Calculated properties

When AgAuN4Te2 (P-1) (+1.5% uniaxial strain along [010]) is calculated with HSE06+D3, the lowest zone-centre optic mode frequency (negative when imaginary) is 32.13 cm⁻¹.